First-principles data

We ran RPBE on r²SCAN geometries on cadmium diffusion via vacancies in Mo1 Si2 (space group I4/mmm, #139) (Si sublattice, paired with V_Si, rich limits at the elemental references or the onset of spontaneous vacancy formation, other compounds not considered) (remark: the same calculation in r2SCAN missed its lab check; may not be converged with the cell's size; diffusion in real samples may be far faster) and found that its Mo-rich activation energy for diffusion via equilibrium vacancies is 2.24 eV and its Si-rich activation energy for diffusion via equilibrium vacancies is 2.93 eV.

When the loss of one I atom from adsorbed CH3CH2I to the Ru(0001) surface, leaving C2H5* and I*, at a CH2CHCH2 precoverage of 2.9 per nm² (1.02 nm² surface supercell) is calculated with rev-vdW-DF2 (remark: this method missed its lab check on clean surfaces' barriers; the program warned about an electronic state), the activation energy (E_a) relative to the adsorbed reactant state is 0.22 eV, the E_TS − E(separately adsorbed products) is 1.83 eV and the transition-state energy relative to that on the clean surface, both referenced to the gas phase is 0.39 eV.

We ran TASK on a Ga vacancy near the interface of SiO2 on the polar faces of GaN (5.9 Å into the GaN from interface 1, the Ga face, (0001), of GaN against SiO2, at a site bonded to 4 N) (remark: one site in one model; not converged with the cell's size; an unsure charge correction; the same calculation in HSE06 missed its lab check) and found that its defect transition level (-1/-2) above E_V of GaN is 1.12 eV and its defect transition level (-2/-3) above E_V of GaN is 1.58 eV.

When the 12 non-hydroxyl O atoms (those within 4 Å of the defect) at interstitial H (charge +1; as a hydroxyl; nearest metals Zn at 2.5 Å, Zn at 2.5 Å, Zn at 2.5 Å, In at 2.7 Å and In at 2.8 Å) in amorphous In-Zn oxide (In:Zn = 1:1) is calculated with r²SCAN (remark: not checked against measurements; a learned potential made the glass; includes a lasting rearrangement of the glass; without the cell's charged background, about 0.2 eV higher per unit of positive charge), the average defect-induced change in the initial-state O 1s binding energy of the same atoms is 0.21 eV.

We ran DD-PBE0 on HSE06 geometries on beryllium replacing silicon adjacent to chlorine replacing carbon in 4H-SiC (4H polytype, charge 0, spin 1/2, on the hexagonal site of C and the quasi-cubic site of Si, about C1 symmetry, nucleus: Cl with 3 Si at 2.21 to 2.50 Å and 1 Be at 2.23 Å, part of the defect, 2.5 Å from the atom with the most spin) and found that its Voronoi spin population of the atom is 0.020 electrons.

When sulfur replacing oxygen adjacent to interstitial gallium in monoclinic Ga2O3 (charge +3, on the Ga site with 4 O at 1.84 to 1.87 Å and the O site with 3 Ga at 1.84 to 1.94 Å, atom: Ga with 4 O at 1.75 to 1.90 Å and 1 Ga at 2.60 Å, part of the defect) is calculated with HSE06 ΔSCF on r²SCAN geometries (remark: such values missed their lab check, which had only other elements), the Ga 2p core-level binding energy shift relative to the average over Ga sites in the perfect crystal is 1.75 eV.

When Co(acac)3 adsorbed on Si-terminated CoSi2(111) precovered with 16.1 Si per nm² (1.49 nm² cell, acac: acetylacetonate) is calculated with r²SCAN+rVV10//rev-vdW-DF2 (remark: the same calculation in rev-vdW-DF2 missed its lab check on clean surfaces; it binds differently on the clean surface), the change in adsorption energy relative to the clean surface (positive = weaker binding) is -1.01 eV.

When the reaction Ru(Me-amd)2(CO)* → Ru(Me-amd)(CO)* + Me-amd* on Al/Ru-terminated RuAl(110) (Me-amd: N,N'-dimethylacetamidinate) is calculated with optB88-vdW//rev-vdW-DF2 (remark: this method puts whole depositions too far uphill), the Δ_rE for separately adsorbed species is -0.07 eV.

When a Zn atom (bonded to 3 O and 1 H; to 4 O without the defect; 1.73 Å from the defect) at an O vacancy with one H 4.0 Å away (charge -1; as H on metal; the missing O was bonded to 1 Ga and 2 Zn; the metals nearest to the vacant site are Zn at 1.4 Å, Zn at 1.7 Å, Ga at 2.1 Å, Ga at 3.1 Å and Zn at 3.2 Å) in amorphous Ga-Zn mixed oxide with a molar Ga-to-Zn ratio of 1:2 is calculated with r²SCAN (remark: such values missed their lab check; a learned potential made the glass; metals trap two of the electrons, and in HSE06 such forms are almost never as stable as charge +1), the C_Q(⁶⁷Zn) is -10.0 MHz and the asymmetry parameter η of the electric field gradient tensor is 0.66.

We ran GGA-PBEsol on the band of the symmetric Si-C stretch of CH3 bonded to Si (one mode per cell) at the reacting site before the step O-SiMe3* + AlMe3 → O-AlMe2* + SiMe4 (earlier: SiMe3(NMe2) binds at O-H and loses NMe2 as HNMe2) on α-Al2O3(0001) (hydroxylated, bridging OH: 15.3 nm⁻²) (1.4 nm² supercell) (remark: not checked against measurements; rough, from few k-points) and found that its infrared intensity per cell, sum of the two in-plane polarizations is 46 km/mol.

When nitrogen replacing oxygen adjacent to nitrogen replacing oxygen in quartz-type GeO2 (charge -1, spin 1/2, about C1 symmetry, nucleus: N with 2 Ge at 1.81 Å, part of the defect and with the most spin) is calculated with HSE (remark: this charge is never the stable one), the ¹⁴N HFC principal value A_ii (lowest in magnitude) is -12.5 MHz, the intermediate-magnitude principal value of the ¹⁴N hyperfine tensor is -12.8 MHz, the ¹⁴N HFC tensor principal value of greatest magnitude is 106 MHz and the core contribution to A_iso(¹⁴N) is -40.1 MHz.

When a Ga atom (bonded to 4 O; 3.22 Å from the defect) at an O vacancy holding one H (charge +1; as H on metal; the missing O was bonded to 2 Ga and 1 Zn; nearest metals Ga at 1.7 Å, Zn at 2.2 Å, Ga at 2.2 Å, Zn at 2.8 Å and Ga at 3.2 Å) in amorphous indium gallium zinc oxide with an atomic ratio of In:Ga:Zn = 2:3:1 is calculated with r²SCAN (remark: not checked against measurements; a learned potential made the glass; includes a lasting rearrangement of the glass; without the cell's charged background, about 0.2 eV higher per unit of positive charge; with the core hole its sign may differ), the initial-state gallium 1s core-electron binding energy minus its mean value in the film without defects is 0.45 eV and the Ga 1s binding energy shift in the initial-state approximation, relative to the same atom without the defect is 0.19 eV.